Gd₂O₃ in Ia3̄, No. 206
functional: r2SCAN meta-GGA
angular deviation δθ from collinearity for the nearest twisted spin pair in the magnetic spiral: 90 °